DFT results

| Crystal | Space group | Case | Method | Remark | Result |
|---|---|---|---|---|---|
| Na$_2$HgSnSe$_4$ | No. 82 | - | PBEsol | doubtful | mean electronic relative permittivity 6.137; long-wavelength refractive index (mean over directions) 2.477 |
| SrBi$_2$O$_4$ | No. 12 | [001] axis strained uniaxially by -2% | PET-MAD-S 1.6+D3(BJ) (machine-learned potential) | without LO-TO splitting | highest zone-center phonon 678 cm⁻¹ |